calcium titanate-type magnesium aluminum oxide
functional: r2SCANh
calculated smallest direct gap: 7.095 eV

downeyite (selenium(IV) oxide), +0.75% shear strain between [110] and [001]
functional: SevenNet-0+D3(BJ) (machine-learned potential)
remark: without LO-TO splitting
highest zone-center phonon frequency: 858 cm-1